DFT results

Task: estimate the ωB97X-D3(BJ) result for the homogeneous gas reaction in which WO2Cl2 and SiH2Cl2 swap ligands to yield WH(O)2Cl and SiHCl3.
Answer: ΔS$_{r}$(T = 298 K, P = 1 bar) 4.3 J/(mol K) and zero-point energy correction to the reaction enthalpy -1.3 kJ mol⁻¹

Q: What does ωB97X-D3(BJ) give for the gas-phase oxidative addition NbHCp2 + H2O → NbH2Cp2(OH)?
A: The ΔS$_{r}$(T = 298 K, P = 1 bar) is -170.2 J/(mol K) and the zero-point energy correction to the reaction enthalpy is 9.1 kJ mol⁻¹.

Q: What does ωB97X-D3(BJ) give for the homogeneous gas-phase protolytic reaction between SiH$_{2}$Cl$_{2}$ and CH$_{3}$C(O)OH producing SiHCl$_{2}$OC(CH$_{3}$)(O) and H$_{2}$?
A: The ΔS$_{r}$(T = 298 K, P = 1 bar) is -44.0 J/(mol K) and the zero-point energy correction to the reaction enthalpy is -19.9 kJ mol⁻¹.

Task: estimate the ωB97X-D3(BJ) result for the gas-phase ligand exchange Sc(Me-amd)Cp2 + SiH2Cl2 → ScCp2Cl + SiH2ClN(C(CH3)(NCH3))(CH3) (Me-amd: N,N'-dimethylacetamidinate).
Answer: ΔS$_{r}$(T = 298 K, P = 1 bar) 11.8 J/(mol K) and zero-point energy correction to the reaction enthalpy 4.5 kJ mol⁻¹